Calculated properties

Within PBEsol on HSE06 geometries, N on O's site next to Zr on Hf's site in HfO2 (space group Pca21) (charge 0, spin 1/2, on the O site with 3 Hf at a mean 2.10 Å, about C1 symmetry, nucleus: N with 2 Hf at 2.10 to 2.18 Å and 1 Zr at 2.19 Å, part of the defect and with the most spin) (remark: the electron may be partly the host's own) is found to have an isotropic ¹⁴N hyperfine coupling a of 15.0 MHz, an axial ¹⁴N hyperfine coupling b (A∥ = a + 2b) of 33.2 MHz, a quadrupole coupling eQVzz/h of ¹⁴N of 5.63 MHz and a net spin on the atom (in its Voronoi cell) of 0.757 electrons. The etch step (*O)SiF3 + HF(g) → *OH + SiF4(g) (HF breaking the last Si-O back bond, with a neighbouring group of the surface as the proton's relay; once the site has reacted with 2 HF) on amorphous SiO2 with a free OH density of 1.4 nm⁻² (at the silicon atom originally bound to fluorine at 1.56, 1.57 and 1.58 Å and to oxygen at 1.59 Å, with the 1.59 Å bond being cleaved, 1.45 nm² slab model) was studied in HSE06-D3(BJ)//r²SCAN+rVV10 with a CCSD(T) cluster correction (remark: r2SCAN+rVV10 missed its lab check on barriers; a higher saddle may lie on the way; one patch of a glass that a learned potential made; one site of one small amorphous model; the saddle covers only a later part of the step; the surface is metastable, as it has a lower form), where its activation barrier (from the adsorbed state) equals 2.00 eV and its transition-state energy (relative to the separated reactants) equals 1.61 eV.